Computed values

1. diamond cubic Si (Fd-3m), Ge on Si's site next to interstitial H, charge 0, spin 1/2, about C3v symmetry, nucleus: Si with 4 Si at 2.34 to 2.36 Å, 8.15 Å from the atom with the most spin, mean of 3 alike: HSE (remark: this charge is never the stable one; probably depends on the cell's size; the isotropic part lacks core polarization) isotropic part of the ²⁹Si hyperfine tensor -23.8 MHz, anisotropic ²⁹Si hyperfine constant b (A∥ = a + 2b) -0.72 MHz